r2SCAN gives delta-TiH2 (space group Fm-3m) an a of 4.409 Å. When TiH2 (Fm-3m) is measured, a = 4.454 Å (CaF2 type). PBEsol gives Li2ScInO4 (space group I-4m2) an a of 4.244 Å and a c-axis length of 9.300 Å. rVV10 gives Sn2Ge2Se2TeS (space group #6) an electron band mass of 0.29 m_0. WC gives Ge substituting for Al (4-fold site) in RuCoAl4 (space group R-3m) (25% Ge) an average DOS within approximately ±0.4 eV of the Fermi level of 0.516 states/eV per atom. PBE0@PBE gives zinc-blende gallium nitride(110) (space group #216) (film thickness 6.4 Å) a VBM depth below vacuum of 7.03 eV. In experiments on GaN (P63mc), the ionisation energy is 7.5 eV (p-type; sum of electron affinity and band gap). PBE0@PBE predicts that an ultrathin sheet of ordered In0.5Ga0.5Se (space group #160) (1-layer-thick film) (remark: doubtful) has an electron affinity χ of 3.59 eV. optB88-vdW predicts that Ti substituting for Nb (TiNb) in TaNbAsP (space group #44) (11.1% Ti substitution) has an average DOS within approximately ±0.4 eV of the Fermi level of 0.260 states/eV per atom. GFN1-xTB (tight binding) predicts that TaNbW2Se8 (space group #25) has a volume of 18.4 Å³/atom. rev-vdW-DF2 predicts that a sheet of orthorhombic GeS (space group Pnma) (5 layers) (remark: doubtful) has a cleavage energy of 0.47 J/m2. r2SCAN+SOC predicts that the (10-10) surface of TaNbC2 (space group P-3m1) (8.1 Å film) has an average DOS within approximately ±0.2 eV of the Fermi level of 0.332 states/eV per atom. PBEsol predicts that FeB-type lanthanum monosilicide(010) (film thickness 5.9 Å) has an E_vac − E_F of 3.08 eV. PET-OMAD-S (machine-learned potential) predicts that ordered PdTe1.25Se0.75 (space group #146) has a polycrystalline transverse sound velocity of 1.715 km/s and a Debye temperature from elastic constants of 205.1 K. PBE gives the (010) surface of La2CdSi (space group Amm2) (6.8 Å film) an average DOS within approximately ±0.2 eV of the Fermi level of 1.283 states/eV per atom. PBE gives CdCu2(110) (space group #139) (film thickness 10.9 Å) an E_vac − E_F of 4.48 eV. r2SCAN gives a neutral Sb-on-Sc antisite (SbSc) in half-Heusler ScNiSb (space group #216) (supercell of 48 atoms) an average nearest-neighbor outward relaxation at the defect site of -0.009 Å and a displacement d_max of the most displaced host atom of 0.069 Å. PBE gives PdPtTe2(11-20) (space group #160) (film thickness 4.0 Å) an electron affinity χ of 4.96 eV.